TASK run on V_O plus 2 N replacing 2 neighboring O, near the a-HfO2/a-SiO2 heterointerface, in the amorphous HfO2, 0.3 Å away from interface 1 (remark: one site in one model; a metastable level in HSE06; involves a charge at which two N have bonded as N2 or its anion; the defect moves or rebonds away from this site; a nearby site is lower; a lower state of another sort isn't counted; includes a wider rearrangement of the stack; an unsure charge correction; the same calculation in HSE06 missed its lab check) finished: (+4/+3) charge transition level above the a-HfO2 VBM = 3.99 eV
HISS run on H_i near the a-HfO2/a-Al2O3 interface, site in a-Al2O3 at 1.0 Å from interface no. 1, bound to 1 O in the +1 state and to 1 Al plus 1 Hf in the -1 state (remark: one site in one model; a metastable level in HSE06; the H stays a proton, with its electrons on the stack's own atoms; the same calculation in HSE06 missed its lab check) finished: (+1/0) charge transition level above the a-HfO2 VBM = 5.61 eV, (0/-1) charge transition level above the a-HfO2 VBM = 3.05 eV